scandium aluminum gallium nitride Sc$_{2}$AlGaN$_{4}$ in Cm, m/n superlattice, m = 1, n = 1 by GGA-PBEsol → Al–neighbour distance averaged over the 6 closest atoms 2.104 Å, Ga–neighbour distance averaged over the 6 closest atoms 2.168 Å